Crystal & Symmetry & Case & Method & Remark & Result \\
\hline
Co5Fe7Ni2 & P2/m, No. 10 & -1% uniaxial strain along [001] & EAM (force field) & - & energy relative to the unstrained structure 0.254 meV atom⁻¹; uniaxial stress (tension positive) -0.728 GPa \\
AlAs5Ga2In2 & R3m, No. 160 & +1% biaxial strain in the (0001) plane & PET-MAD-S 1.6 (machine-learned potential) & - & energy relative to the unstrained structure 1.858 meV atom⁻¹; mean in-plane stress σ∥ (positive = tensile) 1.229 GPa \\
tungsten(IV) selenide & - & freestanding sheet, -0.5% biaxial strain in its plane & Stillinger-Weber (force field) & - & energy relative to the unstrained structure 0.761 meV atom⁻¹; mean in-plane stress (σxx + σyy)/2 (negative in compression) -0.791 N/m \\
CdO2Zn & P-4m2, No. 115 & +3% shear strain between [110] and [001] & PET-OMAD-S (machine-learned potential) & - & energy relative to the unstrained structure 1.503 meV atom⁻¹; shear stress component 1.141 GPa \\
Ga3O4 & Fd-3m, No. 227 & +1.6% uniaxial strain along [001], other dimensions held & MACE-MPA-0 (machine-learned potential) & - & energy relative to the unstrained structure 1.628 meV atom⁻¹; uniaxial stress (tension positive) 2.828 GPa \\
O6Pb2ScTa & Amm2, No. 38 & +2.4% biaxial strain in the (010) plane & PBEsol & - & energy relative to the unstrained structure 10.47 meV atom⁻¹; mean in-plane stress σ∥ (positive = tensile) 4.899 GPa \\
Cd2S5SeTe2Zn6 & Cmm2, No. 35 & +2% biaxial strain in the (001) plane & Stillinger-Weber (force field) & - & energy relative to the unstrained structure 7.010 meV atom⁻¹; mean in-plane stress σ∥ (positive = tensile) 2.310 GPa \\
zirconium oxide & Pca21, No. 29 & -1.5% biaxial strain in the (001) plane, other dimensions held & PBEsol & - & energy relative to the unstrained structure 9.295 meV atom⁻¹; mean in-plane stress σ∥ (positive = tensile) -8.596 GPa \\
MnCoPtNi & Imma & -1% biaxial strain in the (001) plane & MACE-MPA-0 (machine-learned potential) & - & energy relative to the unstrained structure 3.480 meV atom⁻¹; mean in-plane stress σ∥ (positive = tensile) -4.382 GPa \\
C2GeSi3 & Imm2, No. 44 & -1% biaxial strain in the (001) plane & PBE & doubtful & energy relative to the unstrained structure 2.021 meV atom⁻¹ \\
CHf4P4 & I4/mmm, No. 139 & -2.4% biaxial strain in the (001) plane & PBE & - & energy relative to the unstrained structure 15.54 meV atom⁻¹; mean in-plane stress σ∥ (positive = tensile) -4.422 GPa \\
MoSTe & R3m, No. 160 & -1.6% biaxial strain in the (0001) plane & LDA & - & energy relative to the unstrained structure 7.717 meV atom⁻¹; mean in-plane stress σ∥ (positive = tensile) -3.737 GPa \\
LuScSi2O7 & C2 & +1.5% biaxial strain in the (001) plane & MACE-MPA-0 (machine-learned potential) & - & energy relative to the unstrained structure 3.903 meV atom⁻¹; mean in-plane stress σ∥ (positive = tensile) 3.367 GPa \\
Ni2GaBi & Pmn21 & -1.5% uniaxial strain along [001] & SevenNet-l3i5 (machine-learned potential) & - & energy relative to the unstrained structure 0.728 meV atom⁻¹; uniaxial stress (tension positive) -0.992 GPa \\
tetragonal elemental tantalum & P42/mnm, No. 136 & -3% uniaxial strain along [001], other dimensions held & SevenNet-l3i5 (machine-learned potential) & - & energy relative to the unstrained structure 13.59 meV atom⁻¹; uniaxial stress (tension positive) -8.018 GPa \\
S & P3121 & +1.6% biaxial strain in the (11-20) plane & PBE+D3(BJ) & - & energy relative to the unstrained structure 2.499 meV atom⁻¹; mean in-plane stress σ∥ (positive = tensile) 1.100 GPa \\